Calculated properties

When the gas-phase reaction GeH4 → GeH2 + H2 is calculated with ωB97M(2)//PBE0-D3(BJ) (remark: not checked against measurements), the 298 K reaction enthalpy is 167.1 kJ mol⁻¹.
When an In atom (neighbours O at 2.13, 2.13, 2.18, 2.21 and 2.21 Å; H at 2.44 Å; nearest metal Zn at 3.13 Å; 1.96 Å from the defect) at an O vacancy holding one H (charge 0; as H on metal; the missing O was bonded to 3 In and 1 Ga; nearest metals Ga at 1.7 Å, In at 2.0 Å, In at 2.3 Å, In at 2.5 Å and Ga at 3.4 Å) in amorphous InGaZnO4 is calculated with r²SCAN (remark: not checked against measurements; a learned potential made the glass; this method's Ga and In couplings were 30 to 70% too small in two measured radicals; the isotropic part lacks core polarization; this form is never the stable one in HSE06), the isotropic hyperfine parameter a for In-115 is 293 MHz, the ¹¹⁵In hyperfine interaction along the principal axis of weakest coupling is 287 MHz, the intermediate-magnitude principal value of the ¹¹⁵In hyperfine tensor is 288 MHz and the principal ¹¹⁵In hyperfine coupling constant of greatest magnitude is 304 MHz.
We ran ωB97X-D3(BJ) on gaseous Cr(PF3)2⁻ (sextet, anion of: bis(trifluorophosphine)chromium) and found that its distance from central Cr to ligand P is 2.271 angstrom and its θ_P-Cr-P is 83 degrees.
We ran harmonic transition-state theory on optB88-vdW//rev-vdW-DF2 on the reaction Hf(N(CH3)2)2* → Hf(N(CH3)2)* + N(CH3)2* on Si-terminated HfSi(210) (axes b < c < a) (remark: the same calculation in rev-vdW-DF2 missed its lab check on barriers; the saddle has no imaginary mode on a rigid slab) and found that its log₁₀ of the forward rate constant k_f (s⁻¹) at 200 °C is -1.9, its log₁₀ of the forward rate constant k_f (s⁻¹) at 300 °C is 0.8, its log₁₀ of the forward rate constant k_f (s⁻¹) at 400 °C is 2.7 and its base-10 logarithm of the per-site reverse rate constant in s⁻¹ at 300 °C and unit coverages is 9.5.
When Rh₃Nb (space group Pm3̄m) (grain-boundary-free, perfectly rough surfaces (p = 0), orientationally averaged) is calculated with r²SCAN + a Boltzmann size-effect model (remark: not checked against measurements; its bulk resistivity comes from a calculation that missed its lab check), the ρ(295 K) of a square wire, w = h = 5 nm is 27.5 uOhm cm, the ρ(295 K) of a square wire, w = h = 10 nm is 18.1 uOhm cm, the ρ(295 K) of a square wire, w = h = 20 nm is 13.2 uOhm cm and the ρ(295 K) of a square wire, w = h = 50 nm is 10.3 uOhm cm.
We ran GGA-PBEsol on Cu_2/β-Si₃N₄(101̄0), NH₂ density 4.5 nm⁻², NH density 4.5 nm⁻² (unreacted with the surface) (remark: the same calculation in r2SCAN+rVV10 missed its lab check; may include a change of the surface itself; an atom lies within the surface) and found that its energy of the heaped or upright form less the flat-lying form is 0.22 eV.
We ran ωB97M-V//ωB97X-D3(BJ) on the gas-phase dissociation SnCl3(NMe2)⁻ → SnCl2(NMe2)⁻ + Cl (remark: not checked against measurements) and found that its ΔE of dissociation at 0 K is 2.15 eV.
We ran optB86b-vdW on a bilayer of MoSSe (S-Mo-Se from the bottom) sliding from AbA BcB to AbA CaC stacking (atomic planes listed from the bottom, A/B/C for anions and a/b/c for cations) (remark: not checked against measurements; sensitive to the choice of valence shells) and found that its interlayer binding energy (in AbA BcB stacking) is 25.51 meV/Å², its sliding barrier (out of AbA BcB stacking) is 19.97 meV per unit cell, its sliding barrier per area (out of AbA BcB stacking) is 2.216 meV/Å², its barrier to in-plane interlayer translation out of AbA CaC stacking is 12.40 meV per unit cell and its peak interlayer shear stress (out of AbA BcB stacking) is 572 MPa.
We ran r²SCAN+rVV10 on the reaction Zr-O + H2 → Zr-H + H-O of one molecule with one Zr-O bond in amorphous ZrO2 (at one 2.07 Å bond picked for a low transition state, with the attacked Zr bonded to 6 O, and the leaving O to 3 Zr at angles of 126° and 129° to the bond, with the molecule beside it, before it reacts) (remark: a learned potential made the glass; other bonds change too) and found that its Zr–O distance (attacked atom to leaving atom) is 2.11 angstrom, its distance of the molecule's attacking hydrogen atom from the attacked zirconium atom is 2.39 angstrom, its distance of the transferred hydrogen from the incoming molecule's attacking hydrogen is 0.77 angstrom and its O(leaving)–H(transferred) distance is 1.90 angstrom.
We ran HSE on F_O in amorphous In-Ga-Zn-O (In:Ga:Zn = 1:3:2) (½F₂ and ½O₂ reservoirs, electron chemical potential at the CBM, O site with Ga/Zn/In bonds of 1.84/1.89/2.16 Å in the defect-free cell) (remark: a learned potential made the glass; not checked against measurements; one site in one model; may include the glass's own relaxation; the ion has left its site, so it's more like an interstitial near a neutral vacancy) and found that its E_f (q = -1) is 0.08 eV.
We ran r²SCAN on an O atom (of a hydroxyl; neighbours Zn at 2.02 Å (which has 4 O), In at 2.16 Å (5 O), In at 2.34 Å (6 O); H at 1.010 Å; 1.01 Å from the defect) at interstitial H (charge +1; as a hydroxyl; nearest metals Zn at 2.4 Å, Zn at 2.6 Å, Zn at 2.6 Å, In at 2.7 Å and In at 2.8 Å) in amorphous In-Zn mixed oxide with a molar In-to-Zn ratio of 1:2 (remark: such values missed their lab check; a learned potential made the glass; the sign means little, as η is near 1) and found that its ¹⁷O quadrupole coupling constant (C_Q) is 4.19 MHz and its asymmetry η_Q of the quadrupole coupling tensor is 0.96.
When an O atom (bonded to 4 In; to 3 In without the defect; 3.94 Å from the defect) at an O vacancy (charge 0; the missing O was bonded to 3 In and 1 Zn; nearest metals In at 1.7 Å, In at 1.9 Å, Zn at 2.2 Å, In at 2.7 Å and In at 3.5 Å) in amorphous indium gallium zinc oxide with an atomic ratio of In:Ga:Zn = 5:1:3 is calculated with r²SCAN (remark: such values missed their lab check; a learned potential made the glass), the ¹⁷O quadrupole coupling constant (C_Q) is 3.19 MHz and the asymmetry η_Q of the quadrupole coupling tensor is 0.34.
When Al₃Zr₂ (space group Fdd2) (r²SCAN meta-GGA geometry, axes labelled b, a, c from longest to shortest) is calculated with r²SCAN + SOC, the ballistic conductance per unit area across the (001) plane is 0.480 ×10¹⁵ S/m², the ballistic conductance per unit area across the (100) plane is 0.356 ×10¹⁵ S/m², the ballistic conductance per unit area across the (010) plane is 0.302 ×10¹⁵ S/m², the ballistic conductance per unit area across the (110) plane is 0.334 ×10¹⁵ S/m², the ballistic conductance per unit area across the (101) plane is 0.441 ×10¹⁵ S/m² and the ballistic conductance per unit area across the (011) plane is 0.457 ×10¹⁵ S/m².
We ran HISS on Re replacing Si in 4H-silicon carbide (space group P6₃mc) (Si_k site, net magnetic moment 1 μB when the charge is +2 and 2 μB when it is +1) and found that its ΔQ (+2/+1) is 0.61 amu^½ Å and its ΔR_max between charge states +2 and +1 is 0.06 angstrom.
When the gas-phase ion-pair formation e⁻ + AsH2(OMe) → AsH2⁻ + OCH3⁺ (rearranged) + e⁻ is calculated with ωB97M-V//ωB97X-D3(BJ) (remark: not checked against measurements), the 0 K thermochemical limit for the reaction is 8.75 eV.
When the reaction TiF4* + Si* → TiF3* + SiF* on Si-terminated C49-TiSi2(021) (axes a < c < b) is calculated with optB88-vdW//rev-vdW-DF2 (remark: the same calculation in rev-vdW-DF2 missed its lab check; DFT didn't follow the whole path), the activation energy relative to the separately adsorbed reactants is 0.27 eV.
We ran rev-vdW-DF2 on CF₃COOH adsorbed on the clean Rh(111) surface (adsorbed as the whole molecule, 1.01 per square nanometre) and found that its length of the shortest adsorbate-to-surface C-Rh bond is 2.09 angstrom.
When the gas-phase dissociative electron attachment e⁻ + B(CH2tBu)Cl2 → BCl2 + CH2tBu⁻ is calculated with ωB97M-V//ωB97X-D3(BJ) (remark: not checked against measurements), the 0 K thermochemical limit for the reaction is 4.37 eV.
We ran ωB97M-V/C-PCM//B3LYP-D4 on the aqueous reaction H2O2 + Sb(OH)2(OSb(OH)2) → Sb(OH)2(OOH) + Sb(OH)3 (undissociated molecules at 1 mol/L in pure water, no explicit solvent) (remark: checked against only a few measurements) and found that its Gibbs free energy of reaction at 25 °C is 13.8 kJ mol⁻¹.
When an ordered monolayer of the carboxylic acid C13H10O2 (R-COOH → RCOO* + H*, R = biphenyl-4-yl, H* on a surface anion) on pristine m-HfO₂(1̄11) is calculated with r²SCAN+rVV10 on rev-vdW-DF2 geometries (remark: not checked against measurements; a small difference, which magnifies errors), the energy change per molecule added on taking the packing density from 2.29 to 4.58 per nm² (negative if energy is released) is -2.5 eV.
When subsurface H interstitial at the Si-terminated IrSi(011) surface (axes b < a < c, 1.3 H atoms/nm², most stable site up to 2.15 Å deep) is calculated with BEEF-vdW on rescaled rev-vdW-DF2 geometries (remark: the same calculation in rev-vdW-DF2 missed its lab check on pure metals), the absorption energy of H relative to ½ H₂(g) (negative = exothermic) is 0.88 eV and the E − E(H on surface) is 1.12 eV.
We ran DD-RSH-CAM on Be replacing B in Al₇BN₈ (space group Cm) (ordered alloy) (remark: a lower state may be missing; a charge may not be stable; a further charge may be stable; this method missed its lab check) and found that its upper limit of the stable charge-state range is 1 e.
When the band of the O-H stretch of OH bonded to Si (the lower in wavenumber of 2 such; one mode per cell) at the reacting site after the step Hf-O-H* + HfCl4 → Hf-O-HfCl3* + HCl (earlier: HfCl4 binds at O-H and loses Cl as HCl, then H2O replaces the grafted group's Cl with OH, releasing HCl (three times)) on (101) surface of α-cristobalite SiO₂ with 4.9 Q³ silanols/nm² (1.6 nm² surface cell) is calculated with GGA-PBEsol (remark: the product may have lower forms), the avg. bond length (stretching bonds) is 0.979 angstrom.
We ran r²SCAN on the basal-plane full screw dislocation in gallium nitride (GaN) (space group P6₃mc) (Burgers vector 1/3⟨11-20⟩, line along ⟨11-20⟩, core structure: glide set, reconstructed with a double period, dipole array with cores 16 Å apart) (remark: the same calculation in HSE06 missed its lab check) and found that its topmost filled level measured from the top of the bulk valence band, at a bulk gap of 2.37 eV is 0.66 eV and its E_LUMO − E_VBM(bulk) (bulk E_g = 2.37 eV) is 2.34 eV.
When the gas-phase dissociative ionization e⁻ + APTES → CH3CH2OSi(CH2CH2CH2)(OCH2CH3)2 + NH2⁺ + 2 e⁻ (parent molecule: (3-aminopropyl)triethoxysilane) is calculated with ωB97M-V//ωB97X-D3(BJ) (remark: not checked against measurements), the 0 K thermochemical limit for the reaction is 14.77 eV.
When the reaction Si-N + NH3 → Si-NH2 + H-N of one molecule with one Si-N bond in amorphous SiOCN containing 11 atomic percent hydrogen (modeled as Si₄₀O₄₀N₁₈C₁₀H₁₄) (lowest among the bonds of this kind examined) is calculated with rev-vdW-DF2 on r²SCAN+rVV10 geometries (remark: barely checked against measurements; the glass is a bond-switching model; probably about 0.2 eV too low, to judge by coupled cluster on molecules), the transition state energy E_TS (referenced to the free gas and pristine glass) is 0.48 eV.
We ran RPBE on a Ni adatom on Co(0001) (unreacted with the surface) (remark: the same calculation in r2SCAN+rVV10 missed its lab check) and found that its binding energy relative to the free atom (positive = bound) is 3.28 eV.
When the reaction HCN* → CN* + H* on N-terminated ε-TaN(10-11) is calculated with RPBE//rev-vdW-DF2, the forward activation barrier from the adsorbed reactant is 1.05 eV and the E_TS relative to the gas-phase reactant is -1.39 eV.
When interstitial H near the interface of amorphous Al2O3 on amorphous InGaZn4O7 (3.9 Å into the amorphous Al2O3 from interface 1, bonded to 1 O at charge +1, bonded to 2 Al at charge -1, Fermi level at the VBM of amorphous InGaZn4O7, against H2 molecules) is calculated with HISS (remark: one site in one model; not checked against measurements), the E_f (q = +1) is -3.63 eV, the E_f (q = 0) is 2.68 eV and the E_f (q = -1) is 4.95 eV.
We ran HISS on interstitial H in amorphous In-Zn oxide (In:Zn = 1:1) (162-atom sample no. 4, Fermi level at the conduction band minimum, against ½H2) (remark: a learned potential made the glass; not checked against measurements; corrected for the glass's own relaxation) and found that its minimum formation energy among the sites for charge +1 is -1.07 eV.
When HfCl4 adsorbed on a full inhibitor layer of CF3COOH (bound by CF3COOH → C2O2F3* + ½ H2; 6.3 per nm²) on clean (0001) surface of ruthenium (1.57 nm² supercell, gas pressure 10 Pa) is calculated with transition-state theory on r²SCAN+rVV10 (remark: not checked against measurements; with estimated vibrations), the common logarithm of the fraction of sites occupied by the intact molecule at equilibrium at 250 °C, disregarding reactions is -10.1.
When O at the Σ3 (111) symmetric tilt boundary about [11̄0] in bcc W (interstitial solute, areal density 1.44 nm⁻²) is calculated with r²SCAN, the shortest O–W interatomic distance is 2.14 angstrom, the Bader partial charge on the O solute is -1.28 e and the increase in normal expansion over the pure, solute-free grain boundary is 0.02 angstrom.